{"formula": "reaction MoCp2* → Mo(cyclo[CCHCHCHCH])(Cp)* + H* on Si-terminated Mo3Si(110)", "xc": "RPBE//rev-vdW-DF2", "activation barrier from the adsorbed reactant [eV]": 0.19}
{"formula": "aqueous conversion of [Ce(NH3)(OH)(H2O)6]²⁺ (square antiprismatic, doublet) to [Ce(NH3)(OH)(H2O)6]²⁺ (dodecahedral, doublet)", "xc": "ωB97M-V/SMD//B3LYP-D4 with 12 explicit outer waters and a learned potential's vibrations", "remark": "not checked against measurements; unsure by about 10 kJ/mol", "standard Gibbs energy change at 25 °C [kJ/mol]": 16.0}
{"formula": "gas-phase ion-pair formation e⁻ + AsH2(vinyl) → AsH(vinyl)⁺ + H⁻ + e⁻", "xc": "CCSD(T)//ωB97X-D3(BJ)", "remark": "not checked against measurements", "thermochemical threshold energy at 0 K [eV]": 10.39}
{"formula": "isolated Pd⁰–Ag⁰ atom pair", "case": "lowest electronic state found, head-on collision, by centre-of-mass energy", "xc": "scalar-relativistic PBE0", "remark": "not checked against measurements", "distance of closest approach (at 1000 eV) [Å]": 0.701, "distance of closest approach (at 3000 eV) [Å]": 0.505}
{"formula": "sapphire (Al2O3)", "case": "interstitial Ti (Ti_i)", "xc": "r2SCAN meta-GGA", "remark": "this charge state isn't settled", "Bader charge of the Ti atom (defect charge +2) [e]": 1.38, "Bader charge of the Ti atom (defect charge +1) [e]": 0.81}
{"formula": "bare platinum(111)", "case": "reaction Hf(NMe2)4 → Hf(NMe2)3* + NMe2* (Hf(NMe2)4 = tetrakis(dimethylamido)hafnium) at a full inhibitor layer of aniline (bound by aniline → aniline*; 1.8 per nm²), 1.67 nm² cell", "xc": "r²SCAN+rVV10", "remark": "not checked against measurements; an unconfirmed saddle; the inhibitors move aside, over an unknown barrier", "transition-state energy (relative to the separated reactants) [eV]": 0.21, "activation barrier (from the adsorbed state) [eV]": 1.47, "shift of the transition-state energy by the inhibitor (inhibited less uninhibited surface, each at its best site) [eV]": 3.59}
{"formula": "β-Ga2O3", "sg": "No. 12", "case": "C on the O site next to interstitial H (C_O–H_i), charge 0, spin 1/2, on the O site with 3 Ga at a mean 1.91 Å, about Cs symmetry, nucleus: H with 1 C at 1.08 Å, part of the defect, 1.08 Å from the atom with the most spin", "xc": "r²SCAN on HSE06 geometries", "remark": "this charge is never the stable one", "isotropic ¹H hyperfine coupling a [MHz]": -43.5, "axial ¹H hyperfine coupling b (A∥ = a + 2b) [MHz]": -15.5, "net spin on the atom (in its Voronoi cell) [electrons]": 0.046}
{"formula": "a-InGaZnO4 model prepared by cooling at 3 K/ps", "case": "In atom (neighbours O at 2.08, 2.22, 2.29, 2.38 and 2.39 Å; H at 1.79 Å; nearest metal Ga at 3.02 Å; 1.79 Å from the defect) at interstitial H (charge -1; as H on metal; nearest metals In at 1.8 Å, Ga at 2.1 Å, Ga at 2.6 Å, Ga at 2.8 Å and Ga at 2.8 Å)", "xc": "LAK on r²SCAN geometries", "remark": "such values missed their lab check, which had only other elements; a learned potential made the glass; usually not the lowest form at this charge; includes a lasting rearrangement of the glass", "quadrupole coupling C_Q of ¹¹⁵In [MHz]": -394, "field-gradient asymmetry η": 0.44}
{"formula": "non-crystalline SiOₓ of composition x = 1.5 (Si44O66 cell)", "case": "reaction Si-Si + H2O → Si-OH + H-Si of one molecule with one Si-Si bond, lowest found in a search over such bonds", "xc": "r²SCAN+rVV10", "remark": "barely checked against measurements; the glass is a bond-switching model; probably about 0.2 eV too low, to judge by coupled cluster on molecules", "transition-state energy (relative to the free gas and the empty glass) [eV]": 0.97}
{"formula": "bare ruthenium(0001)", "case": "reaction RuO4 → RuO3* + O* at a full inhibitor layer of butyl(dimethylamino)dimethylsilane (bound by SiMe2(nBu)(NMe2) → SiC8H20N* + ½ H2; 1.9 per nm²), 1.57 nm² cell, gas at 10 Pa", "xc": "transition-state theory on rev-vdW-DF2//r²SCAN+rVV10", "remark": "not checked against measurements; an unconfirmed saddle; the inhibitors move aside, over an unknown barrier; with estimated vibrations", "log10 of the net rate per site in s⁻¹, ignoring competing reactions (150 °C)": 4.3, "log10 of the net rate per site in s⁻¹, ignoring competing reactions (250 °C)": 4.3, "log10 of the net rate per site in s⁻¹, ignoring competing reactions (350 °C)": 4.2}
{"formula": "gaseous Mo(PMe3)", "case": "name: (trimethylphosphine)molybdenum", "xc": "PBE0-D3(BJ)//ωB97X-D3(BJ)", "remark": "not checked against measurements; a ground state's spin is unsure", "vertical ionization energy [eV]": 5.01, "adiabatic ionization energy [eV]": 4.90, "vertical electron affinity [eV]": 0.02, "adiabatic electron affinity [eV]": 0.02}
{"formula": "aqueous conversion of [ZrF2(OH)2(H2O)2] (distorted octahedral, singlet) to [ZrF2(OH)2(H2O)3] (pentagonal bipyramidal, singlet)", "case": "balanced by liquid water", "xc": "PBE0-D3(BJ)/SMD//B3LYP-D4 with no outer waters", "remark": "not checked against measurements", "standard Gibbs energy change at 25 °C [kJ/mol]": 29.4}
{"formula": "α-cristobalite SiO2(101) with 4.9 single silanols per nm²", "case": "band of the O-H stretch of weakly hydrogen-bonded OH bonded to Si (the lower in wavenumber of 2 such; one mode per cell) at the reacting site before the step O-MoCl4* + H2O → O-MoCl3(OH)* + HCl (earlier: MoCl5 binds at O-H and loses Cl as HCl), 1.6 nm² cell", "xc": "GGA-PBEsol", "remark": "not checked against measurements", "infrared intensity (per cell, field normal to the surface) [km/mol]": 170}
{"formula": "regular Si-N bond near the interface of nitrided SiO2 on Si(001)", "case": "1.5 Å into the amorphous SiO2 from interface 1, total charge 0, reaction: Si-N + HF → Si-F + H-N", "xc": "r2SCAN meta-GGA", "remark": "one path at one site in one model; may include a change elsewhere in the stack; not checked against measurements", "forward barrier [eV]": 0.63, "reverse barrier [eV]": 1.31, "reaction energy (final less initial state) [eV]": -0.68}
{"formula": "amorphous multicomponent oxide with In, Ga and Zn cations in a mole ratio of 1:1:4", "case": "O atom (bonded to 4 Zn; 2.67 Å from the defect) at an O vacancy (charge +2; the missing O was bonded to 1 Ga and 3 Zn; nearest metals Zn at 1.8 Å, Zn at 2.3 Å, Zn at 2.3 Å, Ga at 2.3 Å and Ga at 3.2 Å)", "xc": "r2SCAN meta-GGA", "remark": "not checked against measurements; a learned potential made the glass; includes a lasting rearrangement of the glass; without the cell's charged background, about 0.2 eV higher per unit of positive charge; with the core hole its sign may differ", "initial-state O 1s binding-energy shift (relative to its element's mean in the defect-free film) [eV]": 0.43, "initial-state O 1s binding-energy shift (relative to the same atom without the defect) [eV]": 0.13}
{"formula": "HBr-mediated Ga–P bond scission in the GaP model cluster GaCl2(H2O)-PH2 in water", "case": "3 further explicit waters, etchant at 1 mol/L, its parts already together, a path on which the metal first binds the new group", "xc": "PBE0-D3(BJ)/SMD//B3LYP-D4", "remark": "this method missed its lab check; includes the metal's uptake of water; the metal may hold too few waters", "Gibbs energy of the reactant complex relative to the separated reactants (25 °C) [kJ/mol]": 6.2, "Gibbs energy of the first transition state relative to the separated reactants (H transfer, 25 °C) [kJ/mol]": 26.5, "Gibbs energy of the first intermediate relative to the separated reactants (with the bond whole and no new group other than water on the metal, 25 °C) [kJ/mol]": 2.6, "Gibbs energy of the second transition state relative to the separated reactants (Ga-Br forms, 25 °C) [kJ/mol]": 15.7, "Gibbs energy of the second intermediate relative to the separated reactants (with the bond whole and a new group other than water on the metal, 25 °C) [kJ/mol]": -5.8, "Gibbs energy of the product complex relative to the separated reactants (25 °C) [kJ/mol]": -22.8}
{"formula": "Si(100)-(2×1) with coadsorbed NH2 and H (one pair per dimer, all NH2 along one edge of the dimer row)", "case": "band of the wag of NH2 bonded to Hf and Si (one mode per cell) at the reacting site after the step N-H* + HfCl4 → N-HfCl3* + HCl, 1.2 nm² cell", "xc": "rev-vdW-DF2", "remark": "the product may have lower forms", "harmonic wavenumber [cm-1]": 924}
{"formula": "bixbyite In2O3", "sg": "No. 206", "case": "Mg on the In site (Mg_In), C2-symmetric In site, charge -1, no free-carrier scattering, 1e20 defects/cm³", "xc": "r²SCAN + T-matrix and Boltzmann transport", "remark": "this method missed its lab check on dopants that give free carriers; the defect's scattering is probably a little low", "reduction of the lattice thermal conductivity at 300 K [%]": 5.2, "added thermal resistivity at 300 K [m K/kW]": 4.1}
{"formula": "alpha-MoTe2", "case": "Cl on the Te site (Cl_Te)", "xc": "r²SCAN+rVV10", "unpaired electrons (charge +1)": 0.0, "unpaired electrons (charge 0)": 1}
{"formula": "(100)-oriented Si0.5Ge0.5 in the 2×1 dimer reconstruction with one chemisorbed H at every dimer atom", "case": "Xe atom (no bond to the surface) of reacted XeF2 (split into Xe (with no bond to the surface), F (on Si) and F (on Ge)), coverage 0.82 per nm²", "xc": "r²SCAN+rVV10", "remark": "one random arrangement of the alloy; other products may be lower", "height above the adsorbate-free surface's top heavy atom [Å]": 3.3}
{"formula": "fluorinated rutile SnO2(110), with 4.7 terminal F and 4.7 bridging F per nm²", "case": "etch step *SnF + HF(g) → *SnF-F + H (on 1 O) (HF splitting its H-F bond), 1.29 nm² cell", "xc": "transition-state theory on HSE06-D3(BJ)//r²SCAN+rVV10", "remark": "not checked against measurements; sensitive to the slab's thickness", "log10 of the rate of crossing the barrier in s⁻¹ (from the gas at 1 Torr, per free site, 25 °C)": -22.0, "log10 of the rate of crossing the barrier in s⁻¹ (from the gas at 1 Torr, per free site, 250 °C)": -11.9, "log10 of the rate of crossing the barrier in s⁻¹ (from the gas at 1 Torr, per free site, 600 °C)": -6.4, "log10 of the rate constant of crossing the barrier in s⁻¹ (from the adsorbed state, 25 °C)": -17.6, "log10 of the rate constant of crossing the barrier in s⁻¹ (from the adsorbed state, 250 °C)": -5.1, "log10 of the rate constant of crossing the barrier in s⁻¹ (from the adsorbed state, 600 °C)": 1.5}
{"formula": "slab model of the orthorhombic Pca21 ZrO2 (100) surface (free-standing, 6 cation layers)", "case": "polar axis c, at +1.5% biaxial strain, bare", "xc": "r²SCAN on r²SCAN+rVV10 geometries", "remark": "not checked against measurements", "energy of the equally strained crystal that it was cut from relative to the bulk monoclinic (P21/c) phase without strain [meV per cation]": 64.0}
{"formula": "dissociative electron attachment to gas-phase ReO3(NH2) yielding ReO2(NH2)⁻ + O", "xc": "r²SCAN-D4//ωB97X-D3(BJ)", "remark": "not checked against measurements", "thermochemical threshold energy at 0 K [eV]": 4.82}
{"formula": "epitaxial Pb film lattice-matched in plane to the bare TaC(100) substrate", "xc": "r²SCAN+rVV10", "biaxial misfit strain (positive if stretched) (against its own fcc (100)) [%]": -10.1}
{"formula": "amorphous gallium zinc oxide (5:1 Ga:Zn) with one O replaced by N", "case": "at an O site originally bonded to Ga at 1.82 Å, Ga at 1.84 Å, Ga at 1.95 Å, Fermi level at the conduction band minimum, against ½N2 and ½O2", "xc": "r2SCAN meta-GGA", "remark": "a learned potential made the glass; not checked against measurements, and a related check on crystals missed; one site in one model; may include the glass's own relaxation", "formation energy (charge -1) [eV]": 3.66}
{"formula": "bare, unpassivated (001) surface of the C54 polymorph of TiSi2", "case": "C atom (bonded to H and 2 C; 3.0 Å above the adsorbate-free surface's top heavy atom) of intact adsorbed pyridine, coverage 0.64 per nm²", "xc": "r²SCAN ΔSCF on r²SCAN+rVV10 geometries", "remark": "not checked against measurements; the thin slab distorts; the surface is metastable, as it has a lower form", "core-level C 1s binding-energy shift (relative to C bonded to H and 2 C in gaseous pyridine, 1.39 and 1.39 Å from its heavy neighbours, after adding the adsorbate-free surface's work function) [eV]": -2.91, "initial-state part of the C 1s shift (relative to C bonded to H and 2 C in gaseous pyridine, 1.39 and 1.39 Å from its heavy neighbours, after adding the adsorbate-free surface's work function) [eV]": 0.39, "final-state (screening) part of the C 1s shift (relative to C bonded to H and 2 C in gaseous pyridine, 1.39 and 1.39 Å from its heavy neighbours, after adding the adsorbate-free surface's work function) [eV]": -3.30}
{"formula": "an isolated pair of neutral Rb and W atoms", "case": "lowest electronic state found, head-on collision, by centre-of-mass energy", "xc": "scalar-relativistic CCSD(T)", "remark": "not checked against measurements; lacks spin-orbit coupling, which matters here", "distance of closest approach (at 3 eV) [Å]": 2.059, "distance of closest approach (at 10 eV) [Å]": 1.769, "distance of closest approach (at 30 eV) [Å]": 1.491, "distance of closest approach (at 100 eV) [Å]": 1.191}
{"formula": "the reaction Al(acac)(CH3)* → Al(CH3)* + acac* on Al/Ni-terminated NiAl(110)", "case": "acac: acetylacetonate", "xc": "RPBE//rev-vdW-DF2", "remark": "DFT didn't follow the whole path", "activation barrier from the adsorbed reactant [eV]": 1.11}
{"formula": "amorphous In-Ga-Zn oxide (In:Ga:Zn = 5:1:3)", "case": "O atom (bonded to 2 In, 1 Ga and 1 Zn at 1.84 to 2.21 Å), defect-free, quenched sample 1", "xc": "r2SCAN meta-GGA", "remark": "such values missed their lab check; a learned potential made the glass", "quadrupole coupling C_Q of ¹⁷O [MHz]": -2.44, "field-gradient asymmetry η": 0.53}
{"formula": "unsupported 5-cation-layer HfO2 (111) slab cleaved from the monoclinic P21/c phase", "case": "with 2 × (O replaced by NH) on each face per 49 Å² cell", "xc": "r²SCAN+rVV10", "remark": "not checked against measurements", "mean bond length of O bound to 3 cations (at the surface) [Å]": 2.15, "mean Bader charge of O bound to 3 cations (at the surface) [e]": -1.34, "mean bond length of O bound to 4 cations (at the surface) [Å]": 2.20, "mean Bader charge of O bound to 4 cations (at the surface) [e]": -1.33}
{"formula": "electron-impact fragmentation of CoOF gas into the cation CoF⁺ and the atomic anion O⁻", "xc": "CCSD(T)//ωB97X-D3(BJ)", "remark": "not checked against measurements; some of this molecule's thresholds have a large triples correction", "thermochemical threshold energy at 0 K [eV]": 11.91}
{"formula": "cubic Al", "sg": "No. 225", "case": "hop of a single Pd impurity into an adjacent Al vacancy, 2.83 Å jump with fractional vector 0, 0.5, 0.5", "xc": "r2SCAN meta-GGA", "remark": "not checked against measurements", "energy barrier [eV]": 0.94}